Calculated properties

amorphous Ti68Ba18Nb14 oxide by r2SCAN with HSE06's shift (remark: a learned potential made the glass) -> calculated Tauc gap 4.27 eV, refractive index (633 nm) 2.207
amorphous Fe0.75Zr0.13B0.12 alloy by r2SCAN meta-GGA (remark: a learned potential made the glass) -> density (d) 7.303 g cm⁻³, bond length averaged over all bonds 2.601 angstrom, formation energy E_f 0.0351 eV/atom